Ni3Cu4Zn2 (C2/m); r2SCAN; product of resistivity and electron mean free path along the least favourable axis 8.50 ×10⁻¹⁶ Ω m²